Computed values

## fcc In
PBEsol results
lattice parameter along the a axis: 4.669 Å

## Hf4CN3 (space group Pm-3m), H substituting for N, 1 in 12
PBE results
lattice parameter along the a axis: 4.563 Å
doped-site bond distance d_avg, averaged over the 6 nearest neighbours: 2.302 Å
relative change in mean atomic volume: 0.051 %